{"compound": "reaction Ru(Me-amd)2(CO)2* → Ru(Me-amd)(CO)2* + Me-amd* on Ru(10-15) precovered with 5.9 O per nm²", "system": "1.69 nm² cell, Me-amd: N,N'-dimethylacetamidinate", "method": "rev-vdW-DF2", "remark": "the layer rearranges into a higher form than its reference, and a lower one may exist; the search may have missed a lower arrangement of the layer", "Ru-N bond length in the transition state (breaking bond) [Å]": 2.55, "absolute value of the transition-state imaginary frequency, frozen slab [cm^-1]": 60, "total net Bader charge of the adsorbed species in the TS geometry [e]": -0.48, "E_ZPE(TS) − E_ZPE(IS) [eV]": -0.01}